Simulation summary

When a random mixed crystal of Sc$_{0.233}$Hf$_{0.767}$Ru in Pm$\bar{3}$m is calculated with r²SCAN, the average nearest-neighbor distance d(Sc–Ru) is 2.81 Å and the average nearest-neighbor distance d(Hf–Ru) is 2.79 Å. When a random mixed crystal of Bi$_2$Fe$_{0.5}$Al$_{3.5}$O$_9$ in Pbam is calculated with r2SCAN+U, the average nearest-neighbor distance d(Fe–O) is 1.96 Å and the average nearest-neighbor distance d(Al–O) is 1.86 Å. We ran r²SCAN on a random mixed crystal of AgAl$_{0.733}$Sc$_{0.267}$O$_2$ in R$\bar{3}$m and found that its average nearest-neighbor distance d(Al–O) is 1.93 Å and its average nearest-neighbor distance d(Sc–O) is 2.09 Å. We ran r²SCAN on a random alloy of LaV0.25As0.75O4 in P21/c and found that its average nearest-neighbor distance d(V–O) is 1.71 Å and its average nearest-neighbor distance d(As–O) is 1.69 Å.